DFT results

At the harmonic transition-state theory on optB88-vdW//rev-vdW-DF2 level, the dissociation of adsorbed HCOOH into HCOO* and H* on Ru(10-15) carrying 0.6 p-cymene per nm² (1.69 nm² cell, cymene: p-cymene) (remark: the same calculation in rev-vdW-DF2 missed its lab check on clean surfaces' barriers; the search may have missed a lower arrangement of the layer) shows a common logarithm of the rate constant of the back reaction in s⁻¹ per site, at 300 °C and unit coverages of -3.9.